Relaxed structures from a DFT study of Te on Sb's site at the Sb core of the 90° Shockley partial in GaSb (F-43m)

They can include metastable forms and reference structures, such as a clean host or a free molecule. Learned potentials proposed many of the starting structures, and made any amorphous part.

The defect in the dipole's cell (Ga288Sb287Te, charge -1), relaxed in r2SCAN:
576
Lattice="21.2393 -21.3152 0.0118 23.7565 21.3152 -0.032 0 0 17.3492" pbc="T T T"
Ga 24.588 -17.309 0.006
Sb 24.484 -14.652 0.004
Sb 11.872 -11.124 0.008
Sb 19.434 -11.105 0.003
Sb 26.921 -11.075 -0.002
Ga 21.946 -10.216 0.002
Sb 21.984 -7.557 0.006
Sb 29.435 -7.559 -0.004
Ga 24.492 -6.659 0.003
Ga 31.928 -6.704 0.013
Ga 9.306 -6.625 0.01
Sb 31.991 -4.061 0.029
Sb 39.248 -4.129 0.002
Sb 9.217 -3.959 0.013
Sb 24.613 -4.001 0.008
Ga 4.157 -3.102 0.01
Ga 19.659 -3.12 0.002
Ga 27.12 -3.093 0.001
Sb 20.008 -0.472 0.003
Sb 27.416 -0.442 -0.001
Ga 22.522 0.448 -0.008
Ga 1.254 0.45 0.036
Sb 22.843 3.096 0.001
Sb 30.381 3.099 0.007
Sb 15.511 3.229 -0.002
Ga 32.979 3.924 0.049
Ga 17.99 4.046 0
Ga 25.365 4.006 0.005
Sb 33.056 6.611 0.019
Sb 18.063 6.678 0
Sb 25.492 6.664 -0.001
Ga 35.599 7.487 -0.022
Ga 20.547 7.556 -0.006
Ga 28.011 7.553 0.004
Sb 20.576 10.202 -0.007
Sb 28.057 10.216 -0.006
Ga 15.61 11.046 0.01
Ga 23.062 11.099 -0.013
Ga 30.575 11.101 0.002
Sb 15.588 13.681 0.038
Sb 23.031 13.753 -0.019
Sb 30.555 13.77 -0.013
Ga 18.066 14.55 -0.018
Ga 25.52 14.653 -0.02
Sb 25.421 17.309 -0.027
Ga 20.436 18.162 -0.024
Ga 34.484 -3.247 0.122
Sb 3.79 -0.446 0.097
Ga 8.601 0.43 0.073
Ga 14.947 0.669 0.342
Sb 34.889 -0.651 0.418
Ga 12.658 0.659 1.339
Sb 37.54 -0.633 1.893
Sb 13.232 -3.869 1.998
Sb 11.87 3.15 2.021
Sb 28.185 -14.621 2.15
Sb 30.627 -11.095 2.142
Ga 13.176 -6.56 2.088
Ga 37.996 -3.23 2.141
Ga 15.861 -3.055 2.142
Sb 31.034 -0.482 2.135
Ga 42.537 0.469 2.139
Ga 36.895 3.811 2.138
Ga 7.025 4.056 2.118
Ga 14.281 4.143 2.131
Sb 36.867 6.532 2.136
Ga 9.413 7.593 2.094
Sb 21.676 17.275 2.145
Ga 24.138 18.191 2.141
Sb 18.366 -18.203 2.159
Ga 20.858 -17.3 2.17
Sb 20.74 -14.648 2.168
Ga 15.636 -13.819 2.169
Ga 23.234 -13.76 2.168
Sb 15.642 -11.126 2.162
Sb 23.197 -11.105 2.167
Ga 33.128 -10.284 2.156
Ga 10.619 -10.176 2.181
Ga 18.167 -10.223 2.175
Ga 25.688 -10.204 2.17
Sb 33.121 -7.661 2.162
Sb 25.717 -7.553 2.17
Sb 10.637 -7.476 2.171
Sb 18.21 -7.548 2.184
Ga 35.597 -6.808 2.245
Ga 20.739 -6.669 2.178
Ga 28.213 -6.67 2.162
Sb 5.463 -3.966 2.188
Sb 20.865 -4.006 2.188
Sb 28.306 -4.016 2.166
Ga 23.392 -3.102 2.177
Ga 30.799 -3.14 2.182
Ga 7.971 -3.022 2.226
Sb 16.411 -0.439 2.244
Sb 23.679 -0.448 2.189
Ga 18.903 0.434 2.206
Ga 5.092 0.459 2.249
Ga 26.204 0.469 2.163
Sb 34.244 2.972 2.231
Sb 4.59 3.1 2.165
Sb 19.142 3.09 2.172
Sb 26.599 3.111 2.178
Ga 21.636 3.992 2.174
Ga 29.161 3.992 2.192
Sb 21.758 6.647 2.165
Sb 29.271 6.66 2.176
Sb 14.346 6.754 2.164
Ga 31.818 7.517 2.2
Ga 16.843 7.552 2.167
Ga 24.255 7.557 2.167
Sb 16.855 10.184 2.173
Sb 24.304 10.216 2.161
Sb 31.858 10.208 2.172
Ga 19.333 11.071 2.165
Ga 26.806 11.117 2.161
Sb 19.302 13.715 2.163
Sb 26.791 13.779 2.154
Ga 21.773 14.624 2.151
Ga 29.298 14.685 2.159
Sb 23.795 20.849 2.153
Sb 35.566 -4.181 2.313
Sb 7.681 -0.357 2.413
Ga 33.536 0.372 2.448
Sb 12.671 -0.385 3.872
Ga 12.086 -2.981 4.223
Sb 41.257 -0.473 4.233
Ga 38.685 0.433 4.153
Ga 10.666 4.107 4.22
Sb 10.65 6.735 4.248
Sb 22.114 -18.206 4.341
Ga 24.592 -17.306 4.344
Sb 16.959 -14.663 4.332
Sb 24.473 -14.658 4.338
Ga 19.47 -13.77 4.337
Ga 26.952 -13.767 4.333
Sb 11.878 -11.124 4.342
Sb 19.443 -11.109 4.337
Sb 26.905 -11.122 4.334
Ga 29.387 -10.25 4.318
Ga 14.389 -10.173 4.322
Ga 21.952 -10.222 4.337
Sb 21.991 -7.563 4.339
Sb 29.384 -7.619 4.33
Sb 14.411 -7.477 4.298
Ga 31.883 -6.841 4.327
Ga 24.495 -6.66 4.338
Sb 31.881 -4.227 4.324
Sb 39.218 -4.066 4.328
Sb 24.615 -4.005 4.339
Ga 4.124 -3.113 4.344
Ga 27.119 -3.105 4.334
Sb 3.761 -0.455 4.349
Sb 27.379 -0.452 4.335
Ga 29.878 0.435 4.295
Ga 1.252 0.459 4.328
Sb 15.428 3.095 4.277
Sb 22.85 3.098 4.345
Sb 38.304 3.074 4.295
Sb 8.198 3.227 4.322
Ga 17.916 3.97 4.333
Ga 25.371 4.011 4.343
Ga 40.823 3.991 4.293
Sb 18.032 6.623 4.332
Sb 25.503 6.674 4.335
Ga 20.52 7.52 4.333
Ga 35.619 7.487 4.317
Ga 13.124 7.598 4.333
Ga 28.023 7.576 4.335
Sb 13.118 10.219 4.337
Sb 20.562 10.171 4.327
Sb 28.082 10.245 4.327
Ga 15.621 11.026 4.349
Ga 23.046 11.085 4.328
Ga 30.606 11.154 4.328
Sb 23.019 13.741 4.321
Sb 30.622 13.84 4.32
Ga 18.055 14.6 4.326
Ga 25.506 14.641 4.318
Sb 25.398 17.296 4.312
Ga 20.417 18.193 4.295
Ga 16.958 -6.619 4.351
Ga 9.394 -6.505 4.35
Sb 17.048 -3.946 4.365
Sb 9.42 -3.793 4.354
Ga 19.622 -3.097 4.355
Sb 19.968 -0.449 4.439
Ga 15.155 0.422 4.395
Ga 22.507 0.449 4.392
Sb 30.417 3.061 4.361
Ga 33.048 3.876 4.422
Sb 33.079 6.579 4.38
Sb 15.608 13.651 4.374
Ga 34.301 -3.297 4.483
Ga 8.794 0.662 4.686
Sb 33.812 -0.7 4.943
Ga 11.074 0.649 5.692
Sb 31.206 -0.656 6.296
Sb 37.702 -0.502 6.39
Ga 42.491 0.45 6.424
Sb 11.812 3.14 6.369
Ga 9.423 7.576 6.438
Sb 18.346 -18.213 6.504
Ga 20.843 -17.314 6.51
Sb 20.73 -14.657 6.511
Sb 28.182 -14.612 6.519
Ga 15.694 -13.757 6.502
Ga 23.227 -13.771 6.511
Sb 15.672 -11.084 6.488
Sb 23.189 -11.114 6.51
Sb 30.63 -11.103 6.485
Ga 10.624 -10.181 6.513
Ga 18.193 -10.206 6.505
Ga 25.679 -10.218 6.502
Ga 33.117 -10.248 6.517
Sb 25.705 -7.569 6.508
Sb 33.112 -7.623 6.524
Sb 10.638 -7.482 6.516
Sb 18.234 -7.542 6.502
Ga 35.605 -6.811 6.546
Ga 20.759 -6.664 6.508
Ga 28.199 -6.701 6.503
Ga 13.173 -6.563 6.489
Sb 28.269 -4.057 6.509
Sb 5.437 -3.998 6.501
Sb 20.887 -4.007 6.508
Sb 13.222 -3.87 6.48
Ga 30.762 -3.255 6.481
Ga 37.965 -3.167 6.476
Ga 7.932 -3.05 6.501
Ga 23.415 -3.105 6.513
Sb 23.753 -0.456 6.533
Ga 26.262 0.473 6.525
Sb 4.585 3.115 6.506
Sb 19.113 3.082 6.511
Sb 26.609 3.118 6.511
Ga 14.297 4.003 6.463
Ga 21.621 3.979 6.507
Ga 29.161 4.004 6.5
Ga 37.024 3.968 6.504
Ga 7.032 4.068 6.518
Sb 21.749 6.639 6.503
Sb 36.942 6.64 6.487
Sb 14.323 6.653 6.484
Sb 29.272 6.67 6.503
Ga 16.814 7.509 6.499
Ga 24.249 7.545 6.501
Ga 31.812 7.545 6.515
Sb 16.847 10.146 6.509
Sb 24.299 10.204 6.495
Sb 31.855 10.226 6.498
Ga 19.325 11.053 6.49
Ga 26.801 11.103 6.494
Sb 19.303 13.7 6.478
Sb 26.778 13.762 6.486
Ga 21.767 14.637 6.483
Ga 29.282 14.66 6.481
Sb 21.666 17.294 6.47
Ga 24.135 18.206 6.475
Sb 23.804 20.866 6.462
Sb 35.574 -4.185 6.589
Ga 15.815 -3.014 6.558
Sb 7.34 -0.435 6.608
Ga 18.67 0.441 6.6
Ga 4.861 0.455 6.552
Sb 34.504 3.045 6.588
Sb 16.067 -0.354 6.747
Ga 35.252 0.464 6.812
Sb 11.072 -0.415 8.2
Ga 11.717 -3.009 8.549
Sb 14.449 -7.525 8.636
Sb 39.221 -4.106 8.616
Sb 27.569 -0.453 8.622
Sb 41.376 -0.477 8.624
Ga 38.875 0.405 8.572
Ga 30.161 0.451 8.604
Sb 30.467 3.099 8.638
Ga 10.679 4.088 8.557
Sb 10.641 6.716 8.608
Ga 13.124 7.563 8.649
Ga 18.06 14.569 8.637
Sb 25.419 17.314 8.643
Ga 20.413 18.176 8.638
Sb 22.106 -18.21 8.684
Ga 24.583 -17.31 8.684
Sb 16.962 -14.653 8.678
Sb 24.48 -14.653 8.681
Ga 19.471 -13.76 8.683
Ga 26.948 -13.717 8.676
Sb 11.882 -11.111 8.688
Sb 19.442 -11.096 8.681
Sb 26.919 -11.076 8.674
Ga 14.405 -10.204 8.663
Ga 21.953 -10.21 8.681
Ga 29.411 -10.203 8.654
Sb 29.432 -7.559 8.672
Sb 21.993 -7.55 8.684
Ga 16.988 -6.654 8.675
Ga 24.502 -6.655 8.683
Ga 31.925 -6.698 8.691
Ga 9.309 -6.626 8.684
Sb 31.976 -4.052 8.688
Sb 9.219 -3.96 8.688
Sb 17.114 -3.992 8.672
Sb 24.628 -3.994 8.687
Ga 4.155 -3.099 8.683
Ga 19.667 -3.114 8.684
Ga 27.143 -3.094 8.683
Sb 20.023 -0.467 8.689
Ga 1.238 0.45 8.703
Ga 8.601 0.43 8.748
Ga 22.544 0.446 8.687
Sb 38.328 3.039 8.666
Sb 8.261 3.109 8.655
Sb 22.847 3.096 8.677
Sb 15.508 3.229 8.675
Ga 33.069 3.922 8.702
Ga 17.986 4.049 8.678
Ga 25.368 4.004 8.675
Ga 40.822 3.999 8.657
Sb 33.087 6.612 8.668
Sb 18.06 6.68 8.675
Sb 25.493 6.663 8.672
Ga 35.626 7.505 8.661
Ga 20.544 7.558 8.668
Ga 28.013 7.551 8.67
Sb 13.118 10.192 8.661
Sb 20.575 10.202 8.663
Sb 28.059 10.215 8.665
Ga 15.616 11.019 8.674
Ga 23.059 11.105 8.66
Ga 30.575 11.106 8.667
Sb 15.601 13.645 8.691
Sb 23.029 13.758 8.651
Sb 30.556 13.774 8.657
Ga 25.518 14.658 8.654
Ga 34.483 -3.274 8.804
Sb 3.779 -0.445 8.767
Ga 14.943 0.669 9.02
Sb 34.962 -0.682 9.193
Ga 12.655 0.659 10.016
Sb 37.589 -0.678 10.622
Sb 13.232 -3.868 10.675
Sb 11.869 3.15 10.696
Sb 20.74 -14.649 10.849
Sb 28.185 -14.618 10.827
Ga 15.64 -13.816 10.848
Ga 23.235 -13.758 10.847
Sb 15.647 -11.124 10.842
Sb 23.202 -11.102 10.846
Sb 30.623 -11.09 10.821
Ga 33.117 -10.264 10.841
Ga 25.694 -10.196 10.848
Sb 10.638 -7.474 10.848
Sb 25.731 -7.545 10.85
Ga 28.228 -6.655 10.843
Ga 13.177 -6.558 10.766
Ga 38.002 -3.288 10.795
Ga 15.862 -3.054 10.818
Ga 26.338 0.453 10.823
Ga 42.525 0.46 10.801
Sb 4.59 3.102 10.839
Sb 19.142 3.094 10.847
Sb 26.625 3.107 10.831
Ga 36.898 3.81 10.833
Ga 21.637 3.995 10.846
Ga 29.186 3.973 10.828
Ga 7.025 4.058 10.794
Ga 14.279 4.143 10.807
Sb 36.876 6.533 10.826
Sb 29.283 6.649 10.828
Sb 21.757 6.651 10.838
Sb 14.345 6.753 10.84
Ga 31.823 7.527 10.843
Ga 9.411 7.597 10.772
Ga 16.842 7.553 10.845
Ga 24.255 7.558 10.838
Sb 24.303 10.217 10.832
Sb 31.859 10.215 10.831
Ga 19.332 11.072 10.831
Ga 26.806 11.117 10.831
Sb 19.301 13.715 10.817
Sb 26.789 13.779 10.825
Ga 21.771 14.625 10.82
Ga 29.297 14.684 10.831
Sb 21.672 17.276 10.8
Ga 24.134 18.192 10.808
Sb 23.788 20.85 10.824
Sb 18.362 -18.209 10.852
Ga 20.855 -17.302 10.855
Ga 10.623 -10.174 10.859
Ga 18.171 -10.219 10.853
Sb 33.111 -7.637 10.854
Sb 18.218 -7.544 10.861
Ga 35.61 -6.866 10.89
Ga 20.749 -6.663 10.856
Sb 5.461 -3.966 10.861
Sb 20.883 -3.999 10.866
Sb 28.337 -4 10.852
Ga 23.417 -3.095 10.858
Ga 30.838 -3.129 10.871
Ga 7.969 -3.022 10.9
Sb 31.152 -0.48 10.862
Sb 16.41 -0.438 10.918
Sb 23.767 -0.448 10.854
Ga 18.901 0.438 10.88
Ga 5.088 0.459 10.92
Sb 34.246 3.015 10.915
Sb 16.854 10.182 10.85
Sb 35.591 -4.261 10.96
Sb 7.679 -0.358 11.085
Ga 33.617 0.418 11.162
Sb 12.668 -0.386 12.545
Ga 12.083 -2.981 12.897
Sb 41.314 -0.491 12.938
Ga 38.746 0.352 12.868
Sb 15.429 3.094 12.95
Ga 10.666 4.108 12.895
Sb 10.651 6.737 12.923
Sb 22.124 -18.203 13.018
Ga 24.6 -17.298 13.021
Sb 16.941 -14.693 13.013
Sb 24.484 -14.647 13.015
Ga 19.455 -13.784 13.016
Ga 26.963 -13.747 13.01
Sb 11.879 -11.126 13.022
Sb 19.438 -11.119 13.014
Sb 26.926 -11.095 13.011
Ga 14.387 -10.176 12.999
Ga 21.95 -10.223 13.015
Ga 29.409 -10.203 12.997
Sb 21.999 -7.562 13.016
Sb 29.431 -7.56 13.012
Sb 14.412 -7.479 12.974
Ga 24.506 -6.652 13.017
Ga 31.923 -6.709 13.022
Ga 16.958 -6.62 13.026
Ga 9.391 -6.505 13.025
Sb 31.988 -4.07 13.038
Sb 39.257 -4.104 12.971
Sb 24.644 -3.995 13.02
Sb 17.05 -3.946 13.038
Sb 9.417 -3.793 13.028
Ga 4.121 -3.116 13.017
Ga 19.626 -3.095 13.025
Ga 27.157 -3.089 13.027
Sb 3.763 -0.457 13.02
Sb 27.489 -0.441 13.035
Ga 22.533 0.447 13.038
Ga 1.256 0.459 12.996
Sb 38.261 2.993 13.003
Sb 22.86 3.099 13.009
Sb 30.407 3.104 13.03
Sb 8.2 3.227 12.996
Ga 17.916 3.975 13.008
Ga 25.384 4.005 13.003
Ga 40.782 3.955 12.984
Sb 18.032 6.628 13.011
Sb 33.062 6.632 13.036
Sb 25.508 6.669 12.999
Ga 20.52 7.524 13.005
Ga 35.613 7.483 12.998
Ga 13.124 7.601 13.007
Ga 28.03 7.565 12.996
Sb 13.119 10.224 13.01
Sb 20.56 10.176 12.998
Sb 28.084 10.237 12.994
Ga 15.623 11.028 13.029
Ga 23.046 11.084 13
Ga 30.607 11.147 12.998
Sb 23.017 13.739 12.991
Sb 30.621 13.835 12.992
Ga 18.066 14.57 12.993
Ga 25.504 14.639 12.991
Sb 25.394 17.294 12.982
Ga 20.446 18.176 12.971
Ga 34.445 -3.167 13.086
Sb 34.992 -0.602 13.142
Sb 19.985 -0.448 13.099
Ga 15.152 0.422 13.067
Ga 30.024 0.462 13.056
Ga 32.993 3.956 13.073
Sb 15.608 13.651 13.053
Ga 8.792 0.662 13.36
Ga 11.073 0.649 14.366
Sb 11.813 3.14 15.042
Te 37.72 -0.63 15.143
Ga 42.537 0.448 15.108
Ga 14.299 4.001 15.135
Ga 9.427 7.584 15.111
Sb 23.835 20.863 15.145
Sb 18.352 -18.22 15.178
Ga 20.848 -17.312 15.184
Sb 20.735 -14.656 15.186
Sb 28.187 -14.607 15.192
Ga 15.636 -13.82 15.175
Ga 23.233 -13.763 15.185
Sb 15.645 -11.129 15.162
Sb 23.199 -11.104 15.185
Sb 30.637 -11.092 15.158
Ga 10.619 -10.18 15.188
Ga 18.17 -10.233 15.178
Ga 25.692 -10.196 15.176
Ga 33.122 -10.23 15.185
Sb 18.222 -7.562 15.175
Sb 33.126 -7.601 15.193
Sb 10.635 -7.481 15.19
Sb 25.731 -7.542 15.185
Ga 35.615 -6.774 15.224
Ga 20.748 -6.675 15.179
Ga 13.17 -6.564 15.163
Ga 28.229 -6.647 15.182
Sb 5.434 -4.003 15.176
Sb 20.881 -4.015 15.177
Sb 28.347 -3.993 15.198
Sb 13.22 -3.871 15.153
Ga 38.063 -3.288 15.163
Ga 7.929 -3.052 15.176
Ga 23.41 -3.108 15.181
Ga 30.851 -3.108 15.205
Ga 15.814 -3.015 15.229
Sb 23.743 -0.459 15.19
Sb 31.256 -0.474 15.232
Ga 4.862 0.454 15.225
Ga 26.249 0.473 15.175
Sb 34.253 2.992 15.246
Sb 4.591 3.116 15.18
Sb 19.118 3.082 15.181
Sb 26.599 3.119 15.184
Ga 36.875 3.811 15.178
Ga 21.628 3.979 15.174
Ga 29.144 4.016 15.186
Ga 7.037 4.072 15.191
Sb 36.875 6.532 15.165
Sb 21.753 6.64 15.173
Sb 14.325 6.651 15.155
Sb 29.264 6.678 15.178
Ga 16.814 7.517 15.179
Ga 24.255 7.541 15.17
Ga 31.802 7.55 15.197
Sb 16.844 10.157 15.195
Sb 24.3 10.201 15.166
Sb 31.85 10.23 15.178
Ga 19.326 11.05 15.168
Ga 26.804 11.096 15.164
Sb 19.304 13.694 15.16
Sb 26.778 13.757 15.158
Ga 21.771 14.624 15.161
Ga 29.282 14.654 15.156
Sb 21.676 17.279 15.151
Ga 24.141 18.2 15.154
Sb 35.598 -4.149 15.25
Sb 7.34 -0.436 15.282
Ga 33.865 0.326 15.336
Ga 18.673 0.441 15.26
Sb 16.069 -0.354 15.414
Sb 11.073 -0.415 16.875
Ga 11.716 -3.009 17.222
Ga 10.681 4.088 17.23
Sb 16.947 -14.668 17.347
Ga 26.95 -13.716 17.348
Ga 14.394 -10.216 17.333
Ga 29.413 -10.202 17.326
Sb 14.443 -7.534 17.307
Ga 16.981 -6.66 17.345
Sb 17.107 -3.998 17.343
Sb 41.429 -0.492 17.302
Ga 38.944 0.386 17.277
Ga 29.933 0.465 17.298
Sb 38.305 2.999 17.313
Sb 8.263 3.109 17.329
Ga 40.802 3.986 17.314
Sb 10.644 6.716 17.279
Ga 13.128 7.561 17.317
Sb 13.123 10.189 17.323
Sb 22.114 -18.211 17.355
Ga 19.461 -13.769 17.352
